Simulation summary

4H-SiC (P63mc), Sc on Si's site, on the 2a site with 4 C neighbours at a mean 1.88 Å
functional: HSE06
remark: a further charge may be stable; not checked against measurements
maximum stable charge state, q_max: 0.00 e
lowest value of q among the stable charge states: -1 e

amorphous indium zinc oxide with an atomic In:Zn ratio of 1:3, hydroxyl's O at interstitial H (charge +1)
functional: r²SCAN ΔSCF
remark: a learned potential made the glass; some sites include a lasting rearrangement of the glass
1-sigma scatter of the oxygen 1s core-electron binding energy shift (ΔCEBE) across 15 sites: 0.33 eV

reaction Ta((CH3)3CN)(N(CH3)2)2* → Ta(N(CH3)2)2* + (CH3)3CN* on N-terminated ε-TaN(10-11)
functional: harmonic transition-state theory on RPBE//rev-vdW-DF2
remark: the saddle has no imaginary mode on a rigid slab
log10(k_1/s⁻¹), forward step, T = 200 °C: -0.1
log10(k_1/s⁻¹), forward step, T = 300 °C: 2.1
log10(k_1/s⁻¹), forward step, T = 400 °C: 3.6
log10 of the reverse rate constant in s⁻¹ at 300 °C, per site at unit coverages: -0.1

H–Cs pair (neutral atoms, isolated), spin treatment: unrestricted, state: lowest found
functional: scalar-relativistic r²SCAN
excess of α over β electrons at an interatomic distance of 1.5 Å: 0.00
excess of α over β electrons at an interatomic distance of 1.6 Å: 0.00
excess of α over β electrons at an interatomic distance of 1.8 Å: 0.00
excess of α over β electrons at an interatomic distance of 2 Å: 0.00

gas-phase reaction HfI4 + cyclo[OSiH2OSiH2OSiH2OSiH2] → Hf(OSiH2OSiH2OSiH2OSiH2I)I3, second reactant: a molecular model of a siloxane ring of four Si; surface modeled: silica
functional: transition-state theory with Eckart tunneling on ωB97M-V//ωB97X-D3(BJ)
remark: not checked against measurements; another of the model's groups binds in the highest saddle, which may lie too low
log10 of the high-pressure-limit rate constant (cm³ molecule⁻¹ s⁻¹) at 100 °C: -21.5
log10 of the high-pressure-limit rate constant (cm³ molecule⁻¹ s⁻¹) at 200 °C: -20.3
log10 of the high-pressure-limit rate constant (cm³ molecule⁻¹ s⁻¹) at 300 °C: -19.5
log10 of the high-pressure-limit rate constant (cm³ molecule⁻¹ s⁻¹) at 400 °C: -18.9

diamond-cubic Ge, N–vacancy pair, spin-polarized, total moment 1 μB at charge state -2 and 0 μB at charge state -3
functional: DD-r²SCAN
remark: depends on the cell's size
E(2-/3-) - E_VBM: 0.61 eV
E_CBM - E(2-/3-): 0.10 eV

lone Mo adatom on the Ga-alloyed Ru(0001) surface, with Ga in 25% of top-layer sites
functional: PBEsol
remark: the added element's arrangement is assumed
d_min(adatom–Ru) at the lowest-energy adsorption site: 2.32 angstrom
perpendicular height over the clean surface's highest atom, in the most favorable site: 1.43 angstrom
Bader charge at the lowest-energy site: 0.46 e
absolute Hirshfeld spin moment of the adatom at its most stable site: 0.00 Bohr magnetons

amorphous InGaZnO4 of low density (5.24 g/cm³), O atom (bonded to 1 In, 1 Ga and 1 Zn; 2.29 Å from the defect) at interstitial H (charge -1; as a hydroxyl; nearest metals Zn at 2.4 Å, In at 2.7 Å, Zn at 2.8 Å, In at 2.9 Å and In at 2.9 Å)
functional: r²SCAN
remark: not checked against measurements; a learned potential made the glass; it may ionize in a larger cell; metals trap two of the electrons, and in HSE06 such forms are almost never as stable as charge +1; without the cell's charged background, about 0.2 eV higher per unit of positive charge; with the core hole its sign may differ
initial-state O 1s core-level shift (CLS) from the mean O binding energy in the defect-free film: 0.06 eV
defect-induced initial-state shift in the O 1s binding energy of the same atom: -0.20 eV